Relaxed structures from a DFT study of these cases:
- an As dangling bond (backed by one Al, one Ga and one In) with added S near the interface of Al2O3 on As-terminated In0.5Ga0.5As(001)
- an As dangling bond (backed by one Al, one Ga and one In) near the interface of Al2O3 on As-terminated In0.5Ga0.5As(001)

They can include metastable forms and reference structures, such as a clean host or a free molecule. Learned potentials proposed many of the starting structures, and made any amorphous part.

A periodic cell (Al58As56Ga24H3In24O81S, net moment 1 μB), relaxed in r2SCAN:
247
Lattice="11.849 0 0 0 11.7451 0 -0.5169 -0.4714 31.2563" pbc="T T T"
As 3.634 3.635 0.128
As 4.491 10.627 0.131
As 8.178 7.725 0.225
As 7.909 1.935 0.297
As 0.715 6.4 0.283
As 2.047 1.743 0.364
As 10.666 4.793 0.363
As 9.669 9.661 0.587
In 5.836 8.72 1.391
Ga 2.763 5.578 1.56
In -0.004 2.888 1.737
In 5.743 2.887 1.686
In 11.807 8.507 1.73
Ga 8.513 11.687 1.708
Ga 9.08 5.942 1.844
Ga 3.067 11.707 1.764
As 10.167 1.312 3.044
As 7.443 4.425 3.041
As 4.197 7.216 2.956
As 1.557 10.161 3.039
As 7.322 10.098 3.198
As 4.356 1.363 3.32
As 1.56 4.24 3.336
As 10.254 7.308 3.467
Ga 8.789 2.848 4.51
Ga 2.9 8.656 4.547
In 5.792 5.83 4.556
In 11.77 11.603 4.561
Ga 2.934 2.807 4.74
Ga 8.777 8.785 4.731
In -0.035 5.7 4.789
In 5.871 11.578 4.767
As 1.509 1.299 6.1
As 7.479 1.4 6.092
As 10.102 4.246 6.114
As 4.29 4.33 6.127
As 1.553 7.267 6.13
As 7.381 7.253 6.101
As 4.189 10.114 6.12
As 10.187 10.222 6.142
Ga 8.818 -0.059 7.588
In -0.107 2.78 7.565
In 5.856 2.829 7.597
Ga 2.886 5.771 7.579
Ga 8.737 5.762 7.567
In -0.092 8.698 7.606
In 5.801 8.685 7.627
Ga 2.845 11.589 7.607
As 4.229 1.339 9.039
As 1.487 4.294 9.004
As 10.113 7.224 9.035
As 7.425 10.202 9.026
As 10.159 1.356 9.078
As 7.406 4.316 9.084
As 4.213 7.2 9.078
As 1.489 10.153 9.1
Ga 2.845 2.826 10.493
Ga 8.789 2.839 10.517
In -0.161 5.712 10.503
Ga 2.841 8.644 10.546
Ga 8.757 8.723 10.526
In -0.116 -0.12 10.568
In 5.834 -0.109 10.554
In 5.77 5.742 10.587
As 1.455 1.418 11.975
As 7.423 1.42 11.995
As 4.175 4.245 12.038
As 10.14 4.234 12.023
As 1.42 7.174 11.968
As 7.375 7.249 11.988
As 4.256 10.087 11.958
As 10.127 10.172 12.023
Ga 2.856 -0.134 13.287
Ga 8.713 5.723 13.399
Ga 8.804 -0.009 13.475
Ga 2.711 5.675 13.47
In -0.149 8.645 13.488
In -0.124 2.809 13.597
In 5.844 2.844 13.553
In 5.811 8.669 13.577
As 4.187 1.256 14.783
As 1.47 10.254 14.762
As 4.051 7.143 14.877
As 10.016 7.145 14.872
As 7.46 10.288 14.887
As 7.36 4.435 15.035
As 10.15 1.362 15.129
As 1.422 4.264 15.132
Ga 2.888 8.874 16.233
Ga 8.814 8.783 16.318
In 5.663 -0.19 16.378
Ga 2.82 2.531 16.405
Ga 8.716 2.95 16.488
In 5.533 5.747 16.54
In 11.551 5.783 16.508
In -0.068 -0.235 16.57
As 0.798 7.986 17.474
As 6.615 7.973 17.512
As 2.125 0.565 17.737
As 4.567 3.589 17.721
H 8.427 0.364 17.77
As 7.316 1.398 17.787
As 4.687 9.596 17.832
As 10.682 9.474 17.909
As 9.987 4.516 18.262
H 1.147 7.729 18.927
Al 3.007 3.962 19.43
O 9.597 -0.258 19.724
O 1.392 4.665 19.766
O 6.859 5.894 19.848
O -0.018 1.944 19.946
Al -0.169 3.733 19.881
Al 6.897 7.837 19.927
Al 1.568 1.039 20.043
Al 8.615 5.707 20.012
Al 7.422 1.749 20.238
O 6.921 9.611 20.199
O 4.521 0.331 20.339
O 8.763 7.483 20.408
Al 10.389 1.034 20.496
O 9.108 2.314 20.541
O 2.752 2.45 20.463
Al 8.327 10.66 20.518
O 3.796 5.158 20.581
O 6.03 2.771 20.745
Al 5.629 10.817 20.682
Al 4.432 1.933 20.823
Al 5.45 5.745 20.902
O 7.129 0.158 20.97
Al 2.097 5.832 21.062
O 5.416 7.516 21.088
O 1.16 -0.125 21.275
O 2.591 7.508 21.427
O 11.122 3.855 21.595
O 8.723 4.953 21.642
O 0.342 6.389 21.626
Al 9.847 8.239 21.665
O -0.31 8.903 21.829
O 9.127 9.865 21.872
Al 9.311 3.305 22.03
Al 4.098 8.307 22.03
O 4.697 10.018 22.027
O 10.518 0.7 22.268
O 6.212 5.126 22.428
Al 1.042 7.853 22.421
Al 0.652 10.407 22.38
O 4.312 2.688 22.514
Al 6.115 3.329 22.493
O 1.944 4.794 22.546
O 7.751 2.572 22.66
Al 0.129 4.988 22.653
Al 2.7 3.302 22.971
Al 7.915 5.889 22.977
O 9.313 7.152 22.997
O 1.925 9.383 23.052
Al 9.722 10.845 23.229
Al 11.41 1.788 23.36
O 1.218 2.449 23.364
Al 4.729 10.965 23.589
O 5.826 0.752 23.691
O 10.082 2.943 23.672
O 4.073 7.676 23.725
O 11.402 10.689 23.843
O 8.445 0.058 23.977
Al 7.403 1.484 24.024
O 3.487 0.474 24.164
O 7.117 7.104 24.181
O 1.12 7.347 24.153
O 6.074 3.105 24.341
O 11.35 5.163 24.332
O 6.099 10.038 24.351
Al 4.586 1.893 24.497
O 8.28 4.839 24.471
O 9.032 9.495 24.484
Al 8.829 7.773 24.605
Al 2.549 8.539 24.61
O 3.237 3.304 24.715
Al 5.419 7.154 24.738
Al 9.928 4.193 24.921
O 3.73 9.929 24.859
Al 7.681 10.487 24.935
O -0.044 1.29 25.013
Al 6.658 4.526 25.208
Al 1.453 2.326 25.261
O 5.143 5.461 25.277
Al 0.677 6.097 25.354
Al -0.166 11.356 25.47
Al 2.981 -0.364 25.747
O 2.344 5.815 25.848
O 7.793 1.573 25.851
Al 3.612 4.654 25.919
O 9.669 7.183 25.963
Al 5.314 9.825 25.983
O 1.311 10.683 26.092
O 0.861 3.637 26.218
O 2.411 1.251 26.283
O 4.891 1.836 26.297
O 5.408 8.067 26.253
O 2.294 8.374 26.401
O 10.256 -0.03 26.517
O 9.796 3.354 26.457
O 7.087 10.251 26.561
Al 9.418 1.574 26.657
Al 6.471 2.194 26.867
O 6.737 3.961 26.85
O 4.365 10.976 26.941
O 0.24 6.666 27.034
Al 10.573 7.733 27.341
Al 2.172 6.85 27.423
O 3.521 3.765 27.48
Al 3.423 1.955 27.558
O 11.335 9.36 27.608
Al 1.469 9.537 27.603
O 3.908 6.29 27.823
Al 1.047 3.63 27.94
Al 5.214 7.457 27.916
Al 10.525 10.905 28.143
Al 7.582 9.942 28.231
Al 9.644 3.632 28.324
O 8.371 8.409 28.297
O 9.168 1.904 28.39
O 6.59 6.461 28.402
O 1.765 2.133 28.533
Al 6.695 4.706 28.464
O 6.657 1.894 28.555
O 11.3 4.133 28.619
O 1.709 5.232 28.608
O 2.377 10.828 28.628
O 8.869 11.068 28.726
O 8.426 4.833 28.804
O 10.267 6.776 28.826
O 1.83 8.107 28.791
O 4.588 8.882 28.753
Al 4.496 10.929 28.77
O -0.184 0.017 29.02
O 4.209 1.108 28.963
Al 3.626 4.905 29.01
Al -0.052 5.826 29.041
Al 8.399 6.793 29.024
O 6.38 10.995 29.017
Al 1.426 0.511 29.244
Al 7.766 0.664 29.256
O 5.331 4.002 29.348
Al 5.361 2.21 29.797
Al 3.219 8.396 29.879
H 9.512 9.416 30.399
S 3.783 6.389 30.803

A periodic cell (Al58As56Ga24H3In24O81S, charge -1), relaxed in r2SCAN:
247
Lattice="11.849 0 0 0 11.7451 0 -0.5169 -0.4714 31.2563" pbc="T T T"
As 3.622 3.646 0.14
As 4.486 10.617 0.122
As 8.17 7.713 0.23
As 7.903 1.93 0.302
As 2.032 1.744 0.364
As 10.655 4.782 0.405
As 0.721 6.387 0.404
As 9.659 9.656 0.597
In 5.833 8.713 1.363
In -0.021 2.863 1.732
In 5.735 2.885 1.698
Ga 2.754 5.52 1.659
Ga 3.061 11.712 1.737
Ga 8.503 11.676 1.718
Ga 9.059 5.949 1.846
In 11.78 8.531 1.779
As 4.203 7.201 2.959
As 10.157 1.292 3.057
As 7.438 4.417 3.053
As 1.563 10.167 3.051
As 7.311 10.079 3.2
As 4.353 1.346 3.317
As 1.532 4.187 3.375
As 10.238 7.294 3.488
Ga 8.785 2.836 4.506
Ga 2.9 8.648 4.536
In 5.79 5.819 4.562
In 11.765 11.59 4.567
Ga 8.763 8.774 4.74
Ga 2.938 2.774 4.756
In -0.043 5.692 4.805
In 5.868 11.568 4.766
As 1.503 1.281 6.118
As 7.477 1.389 6.095
As 10.095 4.23 6.124
As 4.287 4.314 6.133
As 7.374 7.241 6.117
As 1.556 7.26 6.131
As 4.189 10.099 6.123
As 10.182 10.206 6.151
Ga 8.818 -0.069 7.584
In -0.109 2.768 7.566
In 5.855 2.816 7.597
Ga 8.733 5.748 7.564
Ga 2.886 5.759 7.574
In -0.094 8.685 7.606
In 5.797 8.678 7.63
Ga 2.842 11.57 7.603
As 4.226 1.325 9.041
As 1.484 4.287 9.007
As 10.111 7.21 9.04
As 7.424 10.196 9.032
As 10.156 1.345 9.083
As 7.403 4.305 9.089
As 4.209 7.189 9.082
As 1.487 10.14 9.105
Ga 2.844 2.816 10.482
Ga 8.788 2.828 10.51
In -0.161 5.702 10.498
Ga 2.839 8.631 10.54
Ga 8.757 8.714 10.517
In -0.116 -0.129 10.562
In 5.834 -0.117 10.55
In 5.769 5.733 10.581
As 1.455 1.411 11.975
As 7.422 1.414 11.998
As 4.174 4.235 12.038
As 10.138 4.224 12.024
As 1.416 7.165 11.97
As 7.372 7.243 11.987
As 4.253 10.08 11.958
As 10.127 10.165 12.024
Ga 2.855 -0.142 13.278
Ga 8.713 5.717 13.387
Ga 8.805 -0.016 13.465
In 5.842 2.837 13.546
Ga 2.713 5.668 13.459
In -0.146 8.638 13.48
In -0.122 2.802 13.59
In 5.81 8.664 13.568
As 4.185 1.25 14.781
As 1.463 10.254 14.761
As 4.049 7.138 14.877
As 10.013 7.141 14.865
As 7.459 10.285 14.885
As 7.359 4.433 15.031
As 10.15 1.357 15.128
As 1.424 4.257 15.13
Ga 2.887 8.873 16.225
Ga 8.816 8.779 16.309
In 5.663 -0.196 16.371
Ga 2.822 2.526 16.402
Ga 8.716 2.946 16.474
In 5.538 5.746 16.532
In 11.553 5.781 16.493
In -0.065 -0.238 16.563
As 0.797 7.982 17.469
As 6.617 7.972 17.51
As 2.127 0.561 17.739
As 4.575 3.585 17.716
H 8.43 0.363 17.769
As 7.317 1.397 17.783
As 4.686 9.596 17.833
As 10.681 9.47 17.903
As 9.988 4.522 18.258
H 1.141 7.719 18.922
Al 3.017 3.962 19.421
O 9.608 -0.251 19.727
O 1.403 4.668 19.755
O 6.872 5.897 19.846
O -0.015 1.954 19.94
Al -0.163 3.742 19.867
Al 6.908 7.842 19.921
Al 1.571 1.049 20.035
Al 8.627 5.713 20.011
Al 7.426 1.754 20.23
O 6.933 9.617 20.195
O 4.532 0.341 20.346
O 8.771 7.488 20.413
Al 10.395 1.044 20.497
O 9.11 2.32 20.543
O 2.759 2.455 20.456
Al 8.338 10.667 20.516
O 3.808 5.163 20.571
Al 5.641 10.825 20.678
Al 4.437 1.943 20.827
O 6.039 2.775 20.75
Al 5.462 5.749 20.897
O 7.139 0.164 20.969
Al 2.112 5.839 21.045
O 5.429 7.521 21.082
O 1.157 -0.106 21.274
O 2.611 7.518 21.403
O 11.127 3.864 21.582
O 8.734 4.963 21.646
O 0.356 6.403 21.597
Al 9.854 8.247 21.669
O -0.302 8.916 21.817
O 9.133 9.873 21.874
Al 9.318 3.313 22.031
Al 4.114 8.317 22.02
O 4.716 10.026 22.027
O 10.523 0.711 22.27
O 6.22 5.132 22.425
Al 1.064 7.872 22.384
Al 0.654 10.421 22.376
O 4.314 2.708 22.513
Al 6.122 3.336 22.497
O 1.949 4.807 22.533
Al 0.133 5.005 22.626
O 7.761 2.584 22.669
Al 2.706 3.322 22.985
Al 7.923 5.898 22.98
O 9.323 7.163 23.007
O 1.942 9.403 23.026
Al 9.723 10.851 23.233
Al 11.418 1.798 23.359
O 1.225 2.465 23.369
Al 4.739 10.979 23.589
O 5.828 0.77 23.685
O 10.095 2.956 23.671
O 4.086 7.685 23.713
O 11.404 10.689 23.839
O 8.45 0.067 23.984
Al 7.405 1.492 24.028
O 1.153 7.36 24.103
O 3.493 0.489 24.164
O 7.118 7.114 24.172
O 6.08 3.115 24.344
O 11.356 5.181 24.303
O 6.109 10.062 24.36
Al 4.589 1.907 24.505
O 8.29 4.848 24.474
O 9.036 9.502 24.487
Al 8.825 7.781 24.616
Al 2.563 8.552 24.593
O 3.244 3.318 24.724
Al 5.424 7.157 24.735
O 3.739 9.942 24.848
Al 9.944 4.206 24.922
O -0.038 1.289 25.007
Al 7.691 10.497 24.953
Al 6.671 4.53 25.216
Al 1.452 2.333 25.266
O 5.157 5.466 25.28
Al 0.703 6.118 25.291
Al -0.166 11.358 25.468
Al 2.987 -0.354 25.745
O 2.351 5.814 25.817
O 7.787 1.573 25.857
Al 3.624 4.671 25.937
O 9.618 7.188 25.998
Al 5.317 9.829 25.987
O 1.316 10.691 26.079
O 0.839 3.636 26.216
O 5.407 8.069 26.246
O 2.413 1.259 26.283
O 4.886 1.856 26.306
O 2.313 8.388 26.381
O 10.251 -0.029 26.51
O 9.795 3.359 26.455
O 7.093 10.239 26.573
Al 9.414 1.575 26.66
Al 6.469 2.196 26.879
O 6.743 3.961 26.857
O 0.26 6.723 26.905
O 4.37 10.987 26.937
Al 10.631 7.695 27.322
Al 2.128 6.855 27.401
O 3.489 3.777 27.493
Al 3.408 1.966 27.571
O 11.334 9.358 27.591
Al 1.473 9.544 27.587
O 3.883 6.284 27.798
Al 1.032 3.647 27.937
Al 5.196 7.451 27.909
Al 10.516 10.892 28.137
Al 9.633 3.63 28.324
Al 7.572 9.937 28.251
O 9.158 1.906 28.387
O 6.577 6.459 28.394
O 8.351 8.41 28.352
O 1.749 2.143 28.53
Al 6.689 4.71 28.471
O 6.651 1.897 28.566
O 1.653 5.263 28.613
O 2.373 10.843 28.615
O 11.288 4.103 28.659
O 4.578 8.887 28.732
O 8.863 11.069 28.724
O 8.424 4.838 28.808
O 10.31 6.757 28.825
O 1.821 8.121 28.769
Al 4.485 10.933 28.774
O -0.192 0.014 29.003
O 4.201 1.118 28.967
Al 3.613 4.921 29.018
Al 8.407 6.789 29.033
O 6.371 11.002 29.019
Al 1.413 0.519 29.244
Al -0.085 5.751 29.237
Al 7.754 0.659 29.265
O 5.32 4.004 29.346
Al 5.354 2.214 29.812
Al 3.209 8.403 29.862
H 9.524 9.407 30.414
S 3.778 6.407 30.783

A periodic cell (Al58As56Ga24H3In24O81S, charge +1), relaxed in HSE06:
247
Lattice="11.849 0 0 0 11.7451 0 -0.5169 -0.4714 31.2563" pbc="T T T"
As 8.021 2.031 0.217
As 3.899 4.396 0.172
As 0.606 6.496 0.245
As 8.344 7.802 0.18
As 0.937 0.676 0.32
As 10.64 4.8 0.3
As 9.773 9.771 0.617
As 3.698 9.456 1
In 6.195 8.851 1.249
In 11.802 2.791 1.561
In 5.67 3.076 1.642
Ga 8.592 0.043 1.711
Ga 2.423 5.665 1.711
Ga 9.101 5.936 1.818
In 11.781 8.546 1.81
Ga 2.596 11.606 1.892
As 3.802 7.542 2.708
As 7.4 4.492 3.008
As 4.166 1.403 3.078
As 10.058 1.486 3.098
As 7.306 10.238 3.18
As 1.345 4.186 3.305
As 1.245 10.19 3.357
As 10.167 7.336 3.467
In 5.664 -0.067 4.643
Ga 8.657 2.908 4.578
In 5.814 5.896 4.553
In 11.515 0.025 4.7
Ga 2.837 2.834 4.657
Ga 2.68 8.731 4.664
Ga 8.713 8.844 4.724
In 11.674 5.699 4.802
As 4.169 4.427 6.016
As 1.422 1.391 6.104
As 7.291 1.43 6.053
As 7.288 7.369 6.111
As 4.096 10.186 6.102
As 9.982 4.287 6.163
As 1.409 7.249 6.164
As 10.033 10.27 6.209
Ga 2.751 -0.085 7.595
Ga 8.639 -0.009 7.607
In 11.659 2.842 7.599
In 5.736 2.92 7.555
Ga 2.786 5.806 7.592
Ga 8.637 5.821 7.59
In 11.652 8.747 7.625
In 5.687 8.782 7.639
As 4.134 1.422 9.018
As 1.398 4.347 9.03
As 10.048 1.396 9.057
As 7.288 4.37 9.072
As 4.127 7.25 9.062
As 10.013 7.283 9.052
As 1.397 10.213 9.083
As 7.3 10.258 9.069
Ga 2.758 2.876 10.506
Ga 8.696 2.886 10.5
In 11.601 5.776 10.512
Ga 2.75 8.696 10.53
Ga 8.662 8.776 10.548
In 11.633 -0.07 10.553
In 5.723 -0.026 10.562
In 5.676 5.8 10.587
As 4.169 10.138 11.948
As 1.364 1.454 11.968
As 7.34 1.473 11.994
As 4.106 4.292 12.043
As 10.06 4.275 12.009
As 1.339 7.231 11.969
As 7.283 7.29 11.996
As 10.055 10.217 12.028
Ga 2.773 -0.093 13.282
Ga 8.638 5.76 13.391
Ga 8.728 0.034 13.466
Ga 2.644 5.729 13.462
In -0.216 8.694 13.493
In -0.197 2.856 13.583
In 5.775 2.893 13.555
In 5.726 8.72 13.569
As 4.125 1.294 14.774
As 1.403 10.293 14.773
As 3.986 7.191 14.887
As 9.953 7.179 14.862
As 7.379 10.327 14.881
As 7.301 4.469 15.043
As 10.097 1.396 15.115
As 1.357 4.307 15.115
Ga 8.751 8.82 16.293
Ga 2.828 8.921 16.252
In 5.595 -0.152 16.375
Ga 2.763 2.581 16.388
Ga 8.675 2.973 16.475
In 5.475 5.783 16.528
In 11.503 5.828 16.487
In -0.117 -0.19 16.557
As 0.722 8.033 17.464
As 6.557 8.004 17.502
H 8.406 0.362 17.74
As 2.1 0.59 17.709
As 4.555 3.593 17.696
As 7.295 1.399 17.776
As 4.659 9.631 17.846
As 10.619 9.521 17.876
As 10.001 4.514 18.254
H 1.052 7.757 18.916
Al 3.019 3.929 19.436
O 9.602 -0.235 19.758
O 1.416 4.646 19.788
O 6.875 5.892 19.831
Al -0.152 3.734 19.884
Al 6.906 7.828 19.904
Al 1.566 1.03 20.019
O -0.011 1.949 19.952
Al 8.631 5.705 19.979
Al 7.433 1.734 20.219
O 6.942 9.596 20.208
O 4.506 0.286 20.38
O 8.78 7.479 20.381
Al 10.395 1.061 20.509
O 9.111 2.332 20.531
O 2.764 2.426 20.498
Al 8.336 10.657 20.514
O 3.819 5.122 20.591
O 6.028 2.736 20.75
Al 5.638 10.787 20.676
Al 4.439 1.891 20.836
Al 5.467 5.723 20.878
O 7.129 0.145 20.964
Al 2.143 5.783 21.092
O 5.444 7.489 21.099
O 1.142 -0.144 21.237
O 2.64 7.462 21.468
O 11.156 3.829 21.621
O 8.731 4.952 21.612
O 0.401 6.355 21.649
Al 9.85 8.228 21.643
O -0.291 8.869 21.841
O 9.155 9.859 21.868
Al 9.322 3.319 22.02
Al 4.146 8.274 22.057
O 4.761 9.984 22.069
O 10.507 0.766 22.297
Al 0.687 10.381 22.337
O 6.216 5.093 22.408
Al 1.08 7.829 22.417
O 4.337 2.616 22.547
Al 6.132 3.295 22.486
O 7.775 2.554 22.647
O 1.968 4.702 22.561
Al 0.175 4.963 22.668
Al 7.882 5.88 22.923
Al 2.717 3.209 22.995
O 9.275 7.14 22.959
O 1.957 9.376 23.036
Al 9.767 10.848 23.19
Al 11.386 1.855 23.392
O 1.253 2.341 23.469
Al 4.816 10.93 23.619
O 10.082 3.028 23.693
O 5.916 0.715 23.757
O 4.097 7.667 23.768
O 11.446 10.736 23.794
O 8.493 -0.008 23.982
Al 7.507 1.453 23.995
O 3.574 0.442 24.2
O 7.088 7.082 24.193
O 1.158 7.35 24.153
O 6.089 3.101 24.334
O 8.26 4.854 24.407
O 11.442 5.161 24.356
O 6.157 9.995 24.422
Al 4.665 1.864 24.517
O 9.081 9.424 24.535
Al 8.81 7.707 24.576
Al 2.576 8.538 24.59
O 3.264 3.245 24.752
Al 5.419 7.156 24.815
Al 9.92 4.345 24.901
O 3.788 9.898 24.892
Al 7.752 10.446 24.972
O -0.187 1.383 25.119
Al 6.661 4.539 25.162
Al 1.5 2.289 25.347
O 5.134 5.448 25.322
Al -0.135 -0.369 25.41
Al 0.711 6.149 25.379
Al 3.029 11.34 25.73
O 8.04 1.667 25.754
Al 3.603 4.603 25.929
O 2.353 5.782 25.895
O 9.637 6.932 25.869
Al 5.371 9.821 26.041
O 1.345 10.645 25.968
O 2.482 1.187 26.348
O 5.024 1.807 26.324
O 0.978 3.517 26.398
O 9.904 3.505 26.434
O 5.436 8.073 26.353
O 2.227 8.334 26.365
O 10.347 -0.062 26.529
Al 9.736 1.675 26.484
O 7.155 10.327 26.618
Al 6.667 2.173 26.763
O 6.844 3.953 26.788
O 4.329 10.902 27.015
O 0.237 6.617 27.084
Al 10.357 7.633 27.289
O 11.171 9.203 27.295
Al 1.152 9.428 27.399
O 3.524 3.715 27.518
Al 2.217 6.84 27.455
Al 3.568 1.891 27.601
O 3.946 6.293 27.865
Al 5.226 7.467 28.032
Al 10.684 10.77 28.026
Al 1.242 3.546 28.102
O 8.559 8.396 28.165
O 9.622 1.939 28.313
Al 9.823 3.738 28.259
Al 7.723 9.968 28.273
O 7.053 1.671 28.375
Al 6.798 4.708 28.387
O 6.651 6.471 28.422
O 0.536 10.994 28.465
O 1.928 1.96 28.715
O -0.384 4.118 28.693
O 8.507 4.823 28.75
O 1.818 5.263 28.675
O 1.753 8.246 28.733
O 10.272 6.7 28.803
Al 4.708 10.942 28.777
O 9.096 11.079 28.776
O 4.505 1.094 28.937
O 4.553 8.8 28.944
Al 3.745 4.867 28.985
Al 0.022 5.853 28.953
Al 8.44 6.792 29.023
Al 8.424 0.944 29.246
O 5.544 3.787 29.183
O 6.402 10.657 29.152
Al 1.623 0.31 29.465
O 2.996 10.781 29.49
Al 5.808 2.059 29.63
Al 2.998 8.975 29.757
H 9.669 9.532 30.45
S 4.357 5.917 30.917

A periodic cell (Al58As56Ga24H3In24O81S, net moment 1 μB), relaxed in HSE06:
247
Lattice="11.849 0 0 0 11.7451 0 -0.5169 -0.4714 31.2563" pbc="T T T"
As 3.863 4.291 0.224
As 0.965 0.721 0.25
As 7.936 2.014 0.255
As 8.17 7.7 0.275
As 10.652 4.79 0.403
As 0.682 6.422 0.497
As 4.006 9.938 0.633
As 9.619 9.665 0.659
In 11.775 2.722 1.582
In 5.899 8.463 1.642
In 5.724 3.051 1.699
Ga 2.659 11.67 1.772
Ga 8.49 11.703 1.751
Ga 2.562 5.507 1.942
Ga 9.049 5.91 1.882
In 11.707 8.549 1.864
As 10.071 1.335 3.112
As 4.189 1.377 3.124
As 7.431 4.413 3.143
As 4.104 7.117 3.149
As 7.255 10.111 3.236
As 1.439 10.08 3.258
As 1.316 4.035 3.409
As 10.165 7.277 3.534
Ga 8.707 2.797 4.601
In 11.617 11.582 4.641
In 5.731 5.724 4.682
Ga 2.811 8.607 4.696
In 5.675 11.61 4.678
Ga 2.849 2.718 4.755
In 11.685 5.634 4.849
Ga 8.676 8.748 4.794
As 1.42 1.246 6.15
As 7.329 1.335 6.098
As 4.189 4.225 6.183
As 10.009 4.195 6.208
As 1.452 7.169 6.196
As 7.293 7.217 6.173
As 4.134 10.111 6.165
As 10.082 10.169 6.216
Ga 8.693 -0.102 7.616
In 11.683 2.743 7.618
Ga 2.807 5.697 7.634
Ga 8.658 5.728 7.632
In 11.675 8.644 7.65
In 5.771 2.76 7.655
In 5.731 8.677 7.672
Ga 2.762 11.551 7.651
As 4.151 1.288 9.103
As 10.071 1.314 9.094
As 1.41 4.248 9.075
As 7.316 4.273 9.125
As 4.143 7.166 9.099
As 10.043 7.185 9.098
As 1.409 10.106 9.135
As 7.343 10.17 9.094
Ga 2.783 2.788 10.542
Ga 8.723 2.804 10.538
In 5.762 -0.143 10.61
In 11.656 -0.15 10.577
In 5.699 5.719 10.608
In 11.628 5.685 10.551
Ga 2.774 8.603 10.571
Ga 8.695 8.694 10.571
As 1.383 1.373 12.004
As 7.363 1.393 12.031
As 1.359 7.149 12.014
As 7.301 7.218 12.021
As 4.191 10.043 12.001
As 4.124 4.222 12.075
As 10.081 4.197 12.056
As 10.077 10.148 12.06
Ga 2.798 -0.165 13.31
Ga 8.658 5.699 13.411
Ga 8.759 -0.03 13.495
Ga 2.669 5.657 13.497
In -0.188 8.637 13.517
In -0.168 2.782 13.613
In 5.798 2.828 13.57
In 5.753 8.636 13.609
As 4.14 1.241 14.798
As 1.423 10.239 14.813
As 4.006 7.116 14.935
As 9.969 7.131 14.878
As 7.402 10.268 14.904
As 1.377 4.243 15.15
As 7.314 4.415 15.06
As 10.124 1.336 15.152
Ga 8.779 8.773 16.313
Ga 2.846 8.86 16.278
In 5.619 -0.201 16.381
Ga 2.779 2.522 16.414
Ga 8.697 2.93 16.478
In 11.522 5.785 16.49
In -0.085 -0.236 16.602
In 5.508 5.719 16.571
As 0.739 7.98 17.491
As 6.571 7.97 17.505
H 8.422 0.327 17.741
As 4.572 3.519 17.74
As 2.128 0.557 17.765
As 7.313 1.363 17.772
As 10.641 9.47 17.907
As 4.673 9.595 17.86
As 9.988 4.509 18.246
H 1.061 7.69 18.942
Al 3.018 3.952 19.434
O 9.613 -0.229 19.735
O 1.416 4.668 19.746
O 6.884 5.907 19.826
O -0.001 1.968 19.943
Al -0.156 3.752 19.858
Al 6.919 7.852 19.901
Al 8.637 5.721 19.976
Al 1.576 1.062 20.056
Al 7.461 1.749 20.202
O 6.95 9.626 20.178
O 4.534 0.353 20.321
O 8.779 7.495 20.392
Al 10.408 1.063 20.493
O 9.131 2.342 20.521
Al 8.342 10.679 20.504
O 2.759 2.487 20.586
O 3.827 5.17 20.552
Al 5.642 10.828 20.628
O 6.086 2.788 20.716
Al 4.487 1.96 20.776
Al 5.478 5.757 20.871
O 7.138 0.169 20.953
Al 2.139 5.844 21.031
O 5.454 7.524 21.078
O 1.135 -0.105 21.264
O 2.64 7.526 21.386
O 11.155 3.865 21.584
O 8.75 4.968 21.603
O 0.396 6.395 21.58
Al 9.846 8.257 21.65
O -0.302 8.903 21.817
O 9.142 9.886 21.867
Al 9.339 3.33 22.013
Al 4.142 8.33 22
O 4.747 10.042 22.014
O 10.514 0.755 22.272
Al 0.653 10.414 22.347
O 6.242 5.132 22.396
Al 1.087 7.87 22.351
O 4.395 2.675 22.498
Al 6.172 3.334 22.462
O 1.992 4.784 22.5
O 7.795 2.567 22.643
Al 0.189 4.998 22.612
Al 2.728 3.246 22.819
Al 7.926 5.901 22.919
O 9.287 7.174 22.975
O 1.947 9.415 22.996
Al 9.742 10.865 23.207
Al 11.428 1.86 23.326
O 1.253 2.449 23.322
Al 4.798 10.992 23.572
O 5.894 0.767 23.739
O 10.107 3.005 23.669
O 4.1 7.724 23.703
O 11.416 10.728 23.806
O 8.484 0.042 24.003
Al 7.476 1.496 24.013
O 3.549 0.519 24.124
O 1.209 7.343 24.054
O 7.092 7.068 24.194
O 6.118 3.155 24.311
O 11.433 5.182 24.295
O 8.313 4.862 24.39
O 6.146 10.043 24.358
Al 4.643 1.946 24.456
Al 2.577 8.581 24.537
O 9.055 9.453 24.503
O 3.241 3.308 24.639
Al 8.803 7.733 24.602
Al 5.4 7.18 24.756
O 3.772 9.969 24.837
Al 9.959 4.29 24.895
Al 7.727 10.469 24.948
O -0.02 1.384 24.993
Al 6.68 4.621 25.118
Al 1.524 2.376 25.228
O 5.121 5.482 25.263
Al 0.783 6.13 25.269
Al -0.125 -0.295 25.388
Al 3.032 -0.303 25.672
O 7.902 1.662 25.809
Al 3.596 4.636 25.835
O 2.424 5.879 25.851
O 9.556 6.999 25.948
O 1.359 10.741 25.946
Al 5.343 9.852 25.967
O 2.479 1.293 26.282
O 4.946 1.982 26.276
O 0.969 3.646 26.257
O 5.391 8.104 26.27
O 2.22 8.435 26.297
O 9.866 3.453 26.446
O 10.335 0.043 26.483
Al 9.531 1.667 26.604
O 7.134 10.26 26.583
Al 6.564 2.317 26.778
O 6.83 4.077 26.76
O 0.284 6.724 26.862
O 4.432 11.09 26.869
Al 10.581 7.55 27.232
O 11.149 9.245 27.266
Al 1.14 9.538 27.341
Al 2.142 6.95 27.406
O 3.467 3.865 27.476
Al 3.496 2.042 27.551
Al 1.167 3.666 27.982
O 3.863 6.499 27.957
Al 5.233 7.583 27.979
Al 10.633 10.819 27.983
Al 7.698 10.001 28.249
Al 9.729 3.7 28.307
O 9.394 1.927 28.373
O 6.906 1.974 28.434
Al 6.765 4.805 28.368
O 6.603 6.544 28.409
O 8.404 8.446 28.379
O 0.466 11.104 28.399
O 1.853 2.096 28.608
Al 4.76 11.202 28.628
O -0.458 4.098 28.688
O 1.693 5.349 28.662
O 1.788 8.409 28.66
O 9.056 11.099 28.715
O 8.48 4.89 28.764
O 10.356 6.744 28.82
O 4.706 9.087 28.765
O 4.45 1.293 28.89
Al 3.687 5.012 28.97
O 6.543 11.126 29.013
Al 8.443 6.831 29.074
Al 8.017 0.788 29.215
O 5.426 4.018 29.184
O 2.978 10.991 29.157
Al 1.57 0.441 29.341
Al -0.054 5.733 29.325
Al 3.081 9.229 29.538
Al 5.658 2.306 29.702
H 9.503 9.414 30.483
S 4.048 5.944 30.992
